| Crystal | Symmetry | Functional | Relative contribution of polar optical phonons to hole scattering in the pure crystal at 900 K [%] | Ratio of the maximum p-type power factor along the best axis to the worst-axis power factor at the same carrier concentration (AMSET, 900 K) | (S²σ)_max for hole doping along the highest-PF axis (AMSET, T = 900 K) [μW/(cm K²)] | AMSET electrical conductivity at 900 K for a hole concentration of 10¹⁹ cm⁻³ [S/cm] | AMSET-calculated mobility at 900 K for a hole concentration of 10¹⁹ cm⁻³ [cm²/(V s)] |
|---|---|---|---|---|---|---|---|
| rhombohedral TiBa$_{4}$O$_{6}$ | R$\bar{3}$c | AMSET without the carriers' screening of phonons (r²SCAN's bands fitted to HSE06's, with spin-orbit coupling) | 99 | 2.4 | 1.6 | 1 | 0.0 |
| monoclinic mercury(I) tungstate (Hg$_{2}$WO$_{4}$) | C2/c | AMSET without the carriers' screening of phonons (r²SCAN's bands fitted to HSE06's, with spin-orbit coupling) | 91 | 3.2 | 5.9 | 3 | 2 |
| tetragonal SnBeP$_{2}$ | I$\bar{4}$2d | AMSET without the carriers' screening of phonons (r²SCAN's bands fitted to HSE06's, with spin-orbit coupling) | 87 | 1.0 | 61.5 | 72 | 45 |
| wurtzite-derived Mg$_{2}$SbN$_{3}$ | - | AMSET without the carriers' screening of phonons (r²SCAN's bands fitted to HSE06's, with spin-orbit coupling) | 80 | 3.2 | 7.8 | 3 | 2 |